titanium diboride [P6/mmm], interstitial Au diffusion by DFT-r2SCAN (remark: not checked against measurements) → E_m in the (001) plane 2.81 eV, upper bound on the migration barrier for three-dimensional diffusion 3.43 eV, true interstitial energy above the ground-state configuration on a host lattice site 2.42 eV, interstitial migration energy E_m along a path that never takes a substitutional site 0.39 eV